Calculated properties

At the HSE06 hybrid DFT level, Au substituting for Mo (Au_Mo) in 2H-MoSe2 (remark: a charge may not be stable; a further charge may be stable) shows a lowest thermodynamically stable charge state of -1 e.
At the HSE06 hybrid DFT level, a Zn interstitial defect (Zn_i) in luzonite-type Ga3AlAs4 (an ordered alloy) (remark: a further charge may be stable; a lower state may be missing; the guest may have taken a host atom's site; this method missed its lab check) shows a lowest thermodynamically stable charge state of 0.00 e.
According to r2SCAN with HSE06 band edges, K substituting for Hf (K_Hf) in tetragonal HfSiO4 (I4_1/amd) (remark: a further charge may be stable) has a lowest thermodynamically stable charge state of -3 e.
According to r2SCAN+rVV10 with HSE06 band edges, Pd on Bi's site in BiSbTe3 (P2/m) (an ordered alloy) (remark: a charge may not be stable; a further charge may be stable; this method missed its lab check) has a lowest thermodynamically stable charge state of -3 e.
At the r2SCAN+rVV10 with HSE06 band edges level, Rh substituting for Mg (Rh_Mg) in tetragonal MgZnSe2 (P-4m2) (an ordered alloy) shows a lowest thermodynamically stable charge state of -1 e.
At the HSE06 hybrid DFT level, a Cr interstitial defect (Cr_i) in triclinic Ge4SeS3 (P-1) (an ordered alloy) (remark: a lower state may be missing; this method missed its lab check) shows a lowest thermodynamically stable charge state of -1 e.
At the r2SCAN+rVV10 with HSE06 band edges level, Nb substituting for As (Nb_As) in monoclinic As2Se3 (C2/m) (on the 4i site with 6 Se neighbours at a mean 2.68 Å) (remark: a charge may not be stable; this method missed its lab check) shows a lowest thermodynamically stable charge state of -2 e.
According to DD-RSH-CAM, W substituting for Al (W_Al) in cubic Al4Sb3As (P-43m) (an ordered alloy) (remark: a charge may not be stable) has a lowest thermodynamically stable charge state of -1 e.
According to HSE06 hybrid DFT, a Co interstitial defect (Co_i) in triclinic Ge4Se3S (P-1) (an ordered alloy) (remark: a lower state may be missing; this method missed its lab check) has a lowest thermodynamically stable charge state of -1 e.
According to HSE06 hybrid DFT, Ce on Si's site in ZrSiO4 (I41/amd) (remark: a charge may not be stable; not checked against measurements) has a lowest thermodynamically stable charge state of -3 e.
At the r2SCAN with HSE06 band edges level, K on Hf's site in HfZrO4 (P-1) (an ordered alloy) (remark: a further charge may be stable) shows a lowest thermodynamically stable charge state of -3 e.